At the r²SCAN level, phosphorus replacing nitrogen at the prismatic stacking fault on the (11-20) plane in gallium nitride in P6_3mc, #186 (1/2[1-101] shift, net charge 0 in units of the elementary charge) shows a Bader charge on P at the site closest to the fault plane of -1.15 e, a d_NN(P), site closest to fault plane of 2.186 Å, a Bader charge on P in the bulk-like region far from the fault of -1.12 e, a P nearest-neighbour distance far from the fault plane of 2.203 Å and a V_rel (far from the fault) of 14.5 Å³.
At the RPBE//r²SCAN+rVV10 level, the reaction O-H* + O-Mg(C5H5)* → (O)2Mg* + CpH (later ligand exchange; following O-H* + MgCp2 → O-Mg(C5H5)* + CpH; the grafted Mg is bonded to one O and two OH of the surface) on hydroxylated MgO(111), with 13.1 bridging OH per nm² (0.91 nm² cell) (remark: r2SCAN+rVV10 missed its lab check on barriers; no saddle was found) shows an energy barrier of 1.85 eV.
According to r²SCAN+rVV10, AbbA-BccB-CaaC-stacked 3-layer GaS (stacking sequence read from the bottom up, capital letters denote anions) has a lattice parameter fixed to that of the isolated monolayer of 3.576 Å.
At the transition-state theory on optB88-vdW//r²SCAN+rVV10 level, MoCl5 adsorbed on a full inhibitor layer of CF3C2H4SH (bound by CF3C2H4SH + NH2* → C3H4SF3* + NH3; 3.4 per nm²) on amorphous Si3N4 surface with 4.3 NH2 nm⁻² and 4.3 NH nm⁻² (1.16 nm² supercell, gas pressure 10 Pa) (remark: not checked against measurements; one patch of a glass that a learned potential made; the slab has a lower form; with estimated vibrations) shows a log10 θ_mol,eq (fractional, non-reactive) at 400 °C of -7.6.
At the r²SCAN-D4//ωB97X-D3(BJ) level, the gas-phase dissociative electron attachment e⁻ + RhH(PF3) → RhH + PF3⁻ (remark: not checked against measurements) shows a thermodynamic energy threshold E_thr at 0 K of 2.44 eV.
According to r²SCAN+rVV10, a bilayer of MoSSe (S-Mo-Se from the bottom) on WSe2 with its upper layer shifted 5/12 of the cell's long diagonal from AbA AcA stacking (sites lettered from the bottom, anions in capitals, strained to a common lattice, AbA BaB is at 1/3) (remark: not checked against measurements) has a total energy referenced to the AbA BaB-stacked structure of 9.94 meV per unit cell, a vdW gap d_vdW (atomic plane to atomic plane) of 3.230 Å and a potential step ΔV (upper minus lower vacuum) of 623.3 mV.
At the ωB97M-V//ωB97X-D3(BJ) level, gaseous NiHBr (name: bromohydridonickel) (remark: the singlet is spin-contaminated, so the true gap may differ much) shows an electronic energy difference (singlet minus triplet) of 0.50 eV.
According to B3LYP-D4/C-PCM, the aqueous cleavage of the Si-H bond of Si(SiH3)(PH2)(OH)-H (a cluster model of silicon with phosphorus) by OH⁻ (1 M etchant, 3 more waters treated explicitly, associative channel) (remark: this method missed its lab check) has a Gibbs free energy rise ΔG (25 °C, between the two barrier-defining points of ωB97M-V) of 77.8 kJ mol⁻¹.